Simulation summary

Crystal & System & Functional & F-H distance at the transition state (a bond that the reaction forms) [Å] & Sn-H distance at the transition state (a bond that the reaction breaks) [Å] & Ge-F distance at the transition state (a bond that the reaction breaks) [Å] & Lower bound on the transition state's imaginary frequency [cm-1] \\
\hline
hydrogen-passivated (2×1) reconstruction of the germanium (001) surface, outside the reaction site & reaction F* + H* → HF(g) (recombinative desorption) at neighbouring atoms of two dimers in one row (Ge-F and Sn-H), 2.56 nm² surface cell & r2SCAN+rVV10 & 1.25 & 2.00 & 1.99 & 1057 \\